We ran harmonic transition-state theory on r2SCAN+rVV10//rev-vdW-DF2 on the conversion of adsorbed MoO2I2 and adsorbed hydrogen into adsorbed MoO2I and adsorbed HI on Mo(110) (remark: the same calculation in rev-vdW-DF2 missed its lab check on barriers; no saddle, and the path may rise further) and found that its 200 °C forward rate constant per site at unit coverages, log10(k/s⁻¹) is -11.7, its 300 °C forward rate constant per site at unit coverages, log10(k/s⁻¹) is -7.3 and its 400 °C forward rate constant per site at unit coverages, log10(k/s⁻¹) is -4.2. When the reaction Al(acac)(CH3)* → Al(acac)* + CH3* on Ru(0001) (acac: acetylacetonate) is calculated with harmonic transition-state theory on optB88-vdW//rev-vdW-DF2 (remark: the same calculation in rev-vdW-DF2 missed its lab check on barriers), the log10 of the forward rate constant in s⁻¹ at 200 °C is 3.4, the log10 of the forward rate constant in s⁻¹ at 300 °C is 5.0, the log10 of the forward rate constant in s⁻¹ at 400 °C is 6.1 and the log10 of the reverse rate constant in s⁻¹ at 300 °C, per site at unit coverages is 8.5.